Compound	Space group	Theory	Unscreened Drude ħω_p [eV]	Minimum unscreened ħω_p over polarizations [eV]	Energy of the lowest-lying plasmon [eV]	Fraction of incident sunlight absorbed by an opaque specimen [%]	Visible transmittance T_vis at a film thickness of 10 nm [%]	Width of the photon-energy range with hyperbolic dispersion [eV]
SnSr2Ge	P2_1/m	DFT-r2SCAN	2.57	1.65	11.66	61	25	0.00